crystal; space group; functional; result
Cl2 Hg1 Sb2 Se2; C2/m; evGW@r2SCAN; calculated electronic band gap 1.78 eV
As1 Be4 Na4 P3; Imm2; PET-MAD-S 1.6+D3(BJ) (machine-learned potential); "shear modulus (VRH average) 52.42 GPa; VRH Young's modulus 119.9 GPa; maximum zone-centre vibrational frequency of the computational cell 675.6 1/cm; mixing enthalpy with respect to P63/mmc NaBeP and P63/mmc NaBeAs 3.486 meV/atom; Poisson's ratio νH in the Hill approximation 0.143; longitudinal acoustic velocity (polycrystalline average) 7.197 km s⁻¹"
CaLa2SnN; P4/mmm; HISS; average DOS within approximately ±0.2 eV of the Fermi level 0.321 states/eV per atom
Lu2 Sb1 Te1; R3m; rSCAN; "average DOS within approximately ±0.2 eV of the Fermi level 0.549 states/eV per atom; Fermi-surface average of vF 3.839 10⁵ m/s"